According to r2SCAN+D3(BJ), ordered Hf0.75Zr0.25S2 (space group Pm) has a formation energy of -1.89 eV/atom.